{"compound": "Hg4MgSe2Te3", "space_group": "I-4m2, #119", "method": "PET-MAD-S 1.6 (machine-learned potential)", "G_VRH [GPa]": 13.06, "Young's modulus (Voigt–Reuss–Hill average) [GPa]": 35.46, "elastic tensor component C11 [GPa]": 63.68, "elastic tensor component C12 [GPa]": 25.15, "elastic tensor component C13 [GPa]": 36.76, "elastic tensor component C33 [GPa]": 49.82}
{"compound": "CuAu-I-type GaAs0.5Sb0.5", "method": "LDA", "G_VRH [GPa]": 34.75, "Young's modulus (Voigt–Reuss–Hill average) [GPa]": 87.87, "elastic tensor component C11 [GPa]": 110.5, "elastic tensor component C12 [GPa]": 30.77, "elastic tensor component C13 [GPa]": 45.23, "elastic tensor component C33 [GPa]": 95.78}